Calculated properties

* aqueous [Ce(C2H7O7P2)(H2O)7]³⁺, tricapped trigonal prismatic, singlet, ligand bound by 2 phosphoryl O, protonated at alcohol O and phosphoryl O ×3; ligand, in any protonation state: 1-hydroxyethane-1,1-diphosphonate: ωB97M-V/SMD//B3LYP-D4 with no outer waters intrinsic atomic orbital charge on Ce 1.46 e, intrinsic atomic orbital charge on the 1-hydroxyethane-1,1-diphosphonate ligand 0.00 e, mean intrinsic atomic orbital charge per water ligand 0.22 e, intrinsic atomic orbital charge on the most positive H 0.458 e
* BN (No. 216), Co incorporated on the B sublattice, charge -1, spin 3/2, about Td symmetry, nucleus: B with 4 N at 1.56 to 1.57 Å, 3.61 Å from the atom with the most spin, mean of 6 alike: DD-PBE0 on HSE06 geometries isotropic ¹¹B hyperfine coupling a -0.09 MHz, axial ¹¹B hyperfine coupling b (A∥ = a + 2b) 0.52 MHz, quadrupole coupling eQVzz/h of ¹¹B -0.17 MHz, net spin on the atom (in its Voronoi cell) 0.000 electrons
* interstitial O in non-crystalline Ga2O3, avg. over sites: HSE06 (relaxed in HSE06) (remark: a learned potential made the glass; not checked against measurements; it may sooner change its charge at most sites; a lower hop is often missed) lowest single-hop barrier (charge 0, the O-O bond passes to another pair of O) 1.48 eV
* the gas-phase protolysis Ni(CH2CHCH2)Cp + (CH3)2NNH2 → Ni(CH3N(CH3)NH)Cp + CH3CHCH2: ωB97X-D3(BJ) activation entropy at 298 K and 1 bar (from separated reactants, singlet path) -189.4 J/(mol K), zero-point contribution to the activation enthalpy (from separated reactants, singlet path) -8.2 kJ/mol